First-principles data

According to ωB97M-V/SMD//B3LYP-D4, the first transition state in the aqueous cleavage of the Ti-N bond of TiF3-NHTi(OH)3 (a cluster model of the oxidised surface of a nitride of Ti) by H3PO4 (3 further explicit waters, etchant at 1 mol/L, a path on which the metal first binds the new group; at this point: Ti-O forms) has a Ti-N Wiberg bond order (bond to the leaving group) of 0.53, an intrinsic atomic orbital charge on the central Ti of 1.61 e, an intrinsic atomic orbital charge on the leaving N of -0.91 e and a Ti-O Wiberg bond order (forming bond) of 0.08.